First-principles data

[r²SCAN+rVV10] Pnma TiSi(001) on F-43m BN(110) (remark: this method failed a lab check: work of separation): ideal work of separation = 1.53 J/m²
[r²SCAN+rVV10] R-3c Al2O3 (01-12) with a Cmcm InBr (110) overlayer: ideal work of separation = 0.621 J/m², minimum interfacial distance = 2.39 angstrom, interface dipole barrier = 0.665 eV
[r²SCAN+rVV10] I41/amd TiO2 (101) with a Fm-3m CdF2 (110) overlayer: ideal work of separation = 1.21 J/m², minimum interfacial distance = 2.02 angstrom, interface dipole barrier = -1.42 eV
[r²SCAN+rVV10] R-3m Sr2NI (10-14) with a Fm-3m Al (111) overlayer (remark: this method failed a lab check: work of separation): ideal work of separation = 1.03 J/m²
[r²SCAN+rVV10] C2/m Ga2O3 (100) with a Fm-3m Al (110) overlayer, fit 2 (remark: this method failed a lab check: work of separation): ideal work of separation = 1.09 J/m²
[r²SCAN+rVV10] I4/mmm In(110) on F-43m ZnS(100) (remark: this method failed a lab check: work of separation): ideal work of separation = 0.915 J/m²
[r²SCAN+rVV10] P63mc ZnS (10-10) with a R-3m MoB2 (10-14) overlayer (remark: this method failed a lab check: work of separation): ideal work of separation = 1.15 J/m²
[r²SCAN+rVV10] Fm-3m Cs2GeF6 (110) with a Fm-3m TiN (100) overlayer (remark: this method failed a lab check: work of separation): ideal work of separation = 0.498 J/m²
[r²SCAN+rVV10] Fd-3m Gd2Ti2O7 (100) with a Fm-3m KCl (100) overlayer: ideal work of separation = 0.529 J/m², minimum interfacial distance = 2.50 angstrom, interface dipole barrier = -0.622 eV
[r²SCAN+rVV10] Pmc21 AlGaN2 (100) [wurtzite (11-20)] with a P4/mmm CoPt (001) overlayer (remark: this method failed a lab check: work of separation): ideal work of separation = 2.58 J/m²
[r²SCAN+rVV10] Pna21 MgSiN2 (010) with an I4/mmm TiH2 (101) overlayer (remark: this method failed a lab check: work of separation): ideal work of separation = 1.67 J/m²
[r²SCAN+rVV10] Pm-3m SrTiO3 (110) with a Pnma Rb2ZnCl4 (001) overlayer: ideal work of separation = 0.544 J/m², minimum interfacial distance = 2.67 angstrom, interface dipole barrier = -1.17 eV
[r²SCAN+rVV10] Imma MgB7 (001) with a R-3m Bi2Se3 (0001) overlayer: ideal work of separation = 1.54 J/m², minimum interfacial distance = 2.04 angstrom, interface dipole barrier = 0.487 eV
[r²SCAN+rVV10] R-3c LaAlO3 (10-14) with a R3c BiFeO3 (11-20) overlayer: ideal work of separation = 2.89 J/m², minimum interfacial distance = 1.89 angstrom, interface dipole barrier = 0.214 eV
[r²SCAN+rVV10] Fm-3m CaF2(111) on F-43m AlP(111)B, fit 3: ideal work of separation = 0.875 J/m², minimum interfacial distance = 1.73 angstrom, interface dipole barrier = -0.587 eV
[r²SCAN+rVV10] F-43m BAs (111)A with a Pm-3m Pd3Sn (111) overlayer, fit 3 (remark: this method failed a lab check: work of separation): ideal work of separation = 2.18 J/m²